Computed values

Crystal & Symmetry & System & Functional & Remark & Result \\
\hline
MnLaGe & P4/nmm & Sn substitutional on Ge (Sn_Ge), 1 out of 8 & r2SCAN & - & N(E) within ~0.4 eV of EF 0.590 states/eV per atom; degree of spin polarisation around EF -45.47 %; total spin moment per cell 30.78 Bohr magnetons; largest local magnetic moment (spin contribution) 4.053 Bohr magnetons \\
BiCa & P4/mmm & - & r2SCAN+D3(BJ)-ATM+SOC & - & N(E) within ~0.4 eV of EF 0.375 states/eV per atom \\
Sr5Au2Sn5 & C2/m & - & r2SCAN & - & N(E) within ~0.4 eV of EF 0.496 states/eV per atom \\
SnNi2Y2 & P4/mbm & - & r2SCAN & - & enthalpy of formation -0.6 eV atom⁻¹ \\
Co6TiSi6 & P6/mmm & (10-11)-oriented surface, d_slab = 3.6 Å & r2SCAN & - & magnetization M 0.7 μB per atom \\
BaSrSnS4 & P21/m & - & HSE06 & - & theoretical band gap 3.4 eV \\
CuMgBaAs2 & I-4m2 & neutral Cu vacancy (V_Cu), 25-site supercell & r2SCAN & - & N(E) within ~0.4 eV of EF 0.517 states/eV per atom \\
Ga2Zn2LaCa2 & R-3m & neutral Ga antisite on the Zn site (Ga_Zn), vs. pure elements, 28 atoms/cell & r2SCAN+SOC & doubtful: it includes the strain energy of another functional's geometry & energy of formation -0.4 eV \\